First-principles data

Calculations on a (101̄0) slab of trigonal NiZnGa₂ (P3̄m1, no. 164) (6.7 Å film) with GGA-PBEsol yield a mean distance to the nearest neighbour of 2.348 Å, a distance between the film's outermost nuclei of 4.880 Å and a shortest distance between two atoms of 2.312 Å.

Calculations on a (001) slab of monoclinic Pt₃Au (C2/c, no. 15) (4.6 Å film) with GGA-PBEsol yield a mean distance to the nearest neighbour of 2.718 Å, a distance between the film's outermost nuclei of 2.675 Å and a shortest distance between two atoms of 2.696 Å.

Calculations on a (010) slab of MnP-type NiGe (6.9 Å film) with LDA yield a mean distance to the nearest neighbour of 2.295 Å, a distance between the film's outermost nuclei of 5.180 Å and a shortest distance between two atoms of 2.285 Å.

With GGA-PBEsol, we obtain for a (010) slab of monoclinic AuGaO₃ (Cc, no. 9) (6.3 Å film) a mean distance to the nearest neighbour of 1.883 Å, a distance between the film's outermost nuclei of 4.881 Å and a shortest distance between two atoms of 1.793 Å.

With GGA-PBEsol, we obtain for a (010) slab of monoclinic Ba₂LaTaO₆ (C2/m, no. 12) (12.1 Å film) a mean distance to the nearest neighbour of 2.145 Å, a distance between the film's outermost nuclei of 11.25 Å and a shortest distance between two atoms of 1.858 Å.

With LDA, we obtain for a (112̄0) slab of WC-type NbN (P6̄m2, no. 187) (8.7 Å film) a mean distance to the nearest neighbour of 2.131 Å, a distance between the film's outermost nuclei of 7.120 Å and a shortest distance between two atoms of 2.033 Å.

Calculations on the (001) surface of rock-salt CaS (Fm-3m) (8.5 Å film) with GGA-PBEsol yield a mean distance to the nearest neighbour of 2.787 Å, a distance between the film's outermost nuclei of 5.686 Å and a shortest distance between two atoms of 2.753 Å.

With GGA-PBEsol, we obtain for a (010) slab of orthorhombic TiSi (Cmmm, no. 65) (10.3 Å film) a mean distance to the nearest neighbour of 2.622 Å, a distance between the film's outermost nuclei of 8.317 Å and a shortest distance between two atoms of 2.621 Å.

Calculations on a (112̄0) slab of omega-Ti (4.5 Å film) with GGA-PBEsol yield a mean distance to the nearest neighbour of 2.625 Å, a distance between the film's outermost nuclei of 2.331 Å and a shortest distance between two atoms of 2.599 Å.

Calculations on a (100) slab of monoclinic Hf₄AgIn (C2/m, no. 12) (5.8 Å film) with GGA-PBE yield a mean distance to the nearest neighbour of 2.983 Å, a distance between the film's outermost nuclei of 3.698 Å and a shortest distance between two atoms of 2.974 Å.

Calculations on the (0001) surface of hexagonal WSi2 (P6422) (6.6 Å film) with GGA-PBE yield a mean distance to the nearest neighbour of 2.533 Å, a distance between the film's outermost nuclei of 4.574 Å and a shortest distance between two atoms of 2.451 Å.

With GGA-PBE, we obtain for a (112̄0) slab of hexagonal LiCuPb (P6₃/mmc, no. 194) (9.3 Å film) a mean distance to the nearest neighbour of 2.749 Å, a distance between the film's outermost nuclei of 7.527 Å and a shortest distance between two atoms of 2.648 Å.

Calculations on a (100) slab of tetragonal HfCoNiSi₂ (I4̄m2, no. 119) (3.7 Å film) with GGA-PBE yield a mean distance to the nearest neighbour of 2.260 Å, a distance between the film's outermost nuclei of 3.026 Å and a shortest distance between two atoms of 2.207 Å.

Calculations on a (112̄0) slab of trigonal Sn₃CGe₂ (P3m1, no. 156) (8.1 Å film) with GGA-PBEsol yield a mean distance to the nearest neighbour of 2.401 Å, a distance between the film's outermost nuclei of 7.349 Å and a shortest distance between two atoms of 2.098 Å.

With GGA-PBEsol, we obtain for a thin (111)-oriented layer of MnPt₃ (about 9 Å thick, with Mo for the outermost Mn) a mean distance to the nearest neighbour of 2.658 Å, a height between the outermost atoms of 6.825 Å and a distance from a replaced site to the nearest atom of the rest of the film of 2.624 Å.

Calculations on a 2D sheet of monoclinic AlCl₃ (C2/m, no. 12) (4 layers) with r²SCAN+D3(BJ) yield a mean distance to the nearest neighbour of 2.322 Å, a height between the outermost atoms of 20.24 Å and a mean spacing of the layers of 5.862 Å.